DFT results

## bare Cu(111), surface Cu atom (bonded to 9 Cu, and to Cl and Mo of the adsorbate; level with the adsorbate-free surface's top heavy atom; one of 2 alike) beside reacted MoOCl4 (split into Cl3MoO (on Cu) and Cl (on Cu)), coverage 1.14 per nm²
r2SCAN+rVV10 results
remark: other products may be lower
minimum Cu–Cu bond length: 2.49 Å
longest Cu–Cu bond: 2.55 Å
surface–adsorbate Cu–Cl bond length: 2.38 Å
surface–adsorbate Cu–Mo bond length: 3.23 Å